First-principles data

aluminum monotelluride (Fm3̄m), on the lattice of InTe
functional: HSE06
density of states within about 0.2 eV of the Fermi level: 0.481 states/eV per atom
mean Fermi velocity: 9.285 10⁵ m/s